Calculated properties

crystal  space group  case  method  result
Hf₃NbC₄  #194  -  r²SCAN  γ (most stable face and termination) 2.41 J/m²; work function of the most stable termination of the lowest-energy surface 3.32 eV
Ni3Ta7O20  P-1  -  r²SCAN  V/N 11.2 Å3/atom
U2GeSi5  I4/mmm  -  GGA-PBEsol  bulk modulus 143 GPa
Ba3La5Ga12  R-3m  -  r²SCAN+rVV10  largest atom-resolved magnetic moment 0.12 Bohr magnetons; μ_0M_s 0.01 T; magnitude of the spin polarisation P at the Fermi energy 6 %
Cd₂AlTaO₆  #14  -  DD-r²SCANH with spin-orbit coupling  Eg^dir − Eg (DD-r2SCANH) 0.00 eV
Sc₄N₃  #166  (011̄5) facet  r²SCAN  work function Φ 2.88 eV
KBa7Sc4Nb4O24  P-43m  -  r²SCAN  bulk modulus 157 GPa
Ba₂Ru₃O₁₀  #12  V_O⁰ center, O-rich conditions  r²SCAN  ΔEf 1.05 eV
Ac₄Al₃CrO₁₂  #229  -  r²SCAN, at 300 K with vibrations  vibrationally corrected r²SCAN volume at 300 K 11.84 Å3/atom
LaIrO3  Pnma  -  HSE06  calculated bandgap 2.34 eV
ZrNbC₂  #194  single copper impurity atom  r²SCAN  enthalpy of solution of Cu 2.32 eV; E_sol(Cu) at the solubility limit 2.32 eV; Cu impurity relaxation volume Ω_rel 9.4 Å^3; change in heat of solution ΔH_sol on going from the elemental reference to saturation 0.00 eV
HfTa  #65  -  r²SCAN  G-modulus 35 GPa; elastic modulus 96 GPa
CsTaAs2  C2/c  -  r²SCAN+rVV10  G-modulus 6 GPa; elastic modulus 16 GPa
Li₂Ba₃Cu₂MgGe₂SiS₁₂  #1  -  r²SCAN  enthalpy of formation -1.29 eV/atom
Ca₄BiO₆  #146  -  HSE06  calculated minimum direct band gap 2.01 eV; calculated band gap including spin-orbit coupling 1.70 eV
Mn₂GaB₂  #65  -  r²SCAN  theoretical density 6.69 g/cc; formation energy with respect to competing phases 88 meV atom⁻¹; crystal binding energy relative to isolated atoms 4.61 eV/atom; DOS at the Fermi level 0.29 per eV per atom
Mn5Ti(PO4)6  P1  -  r²SCAN+U  bulk modulus 131 GPa
Sr₈Ca₇CrO₁₆  #2  -  r²SCAN0  calculated minimum direct band gap 4.22 eV; theoretical density 4.42 g/cc; formation energy with respect to competing phases 86 meV atom⁻¹
Cs₂MgCl₄  #139  (110) facet  r²SCAN+rVV10  E_surf 0.31 J/m²
InAl₃Sb₄  #121  -  HSE06+D3  calculated minimum direct band gap 1.77 eV; calculated band gap including spin-orbit coupling 1.37 eV; theoretical density 4.84 g/cc; formation energy with respect to competing phases 2 meV atom⁻¹
K2GeTeS2  C2/m  -  r²SCAN+rVV10  enthalpy of formation -0.98 eV/atom
BaTmCuS₃  #11  -  r²SCAN  enthalpy of formation -1.96 eV/atom
Ba₄Sb₂Te  #9  V_Te⁰ center, Te-rich conditions  r²SCAN+rVV10  ΔEf 4.67 eV
Ta₄GaPb₂  #139  -  r²SCAN  V/N 21.6 Å3/atom